Simulation summary

At the optB88-vdW//rev-vdW-DF2 level, the reaction Ir(MeCp)* + H* → Ir* + MeCpH* on Ir(111) (MeCpH: 1-methylcyclopentadiene) (remark: this method puts whole depositions too far uphill) shows a reaction energy with each species adsorbed separately of 1.06 eV.
According to HSE06-D3(BJ)//r2SCAN+rVV10, the etch step (*O)3Hf(OH) + HF(g) + H2O(g) → (*O)3HfF + H2O(g) + H2O(g) (HF replacing OH, with H2O as the proton's relay; Hf in place of the reacting Si atom) on α-cristobalite SiO₂(101) surface with 4.9 single silanols/nm² (cell area 1.63 nm²) (remark: not checked against measurements) has a relative energy of the separated products (separated reactants = 0) of -0.48 eV, an energy of the adsorbed products relative to the separated reactants of -1.54 eV and an energy change on desorption of both gaseous product molecules of 1.06 eV.
At the RPBE//rev-vdW-DF2 level, breakdown of CH₂NC already adsorbed on Al/Co-terminated CoAl(110) into CH₂* and CN* (remark: not checked against measurements) shows a reaction energy with each species adsorbed separately of -0.07 eV.
According to optB88-vdW//rev-vdW-DF2, the reaction BC* → B* + C* on Si-terminated PtSi(011) (axes b < a < c) (remark: not checked against measurements; the surface itself rearranges) has a reaction energy with each species adsorbed separately of 1.55 eV.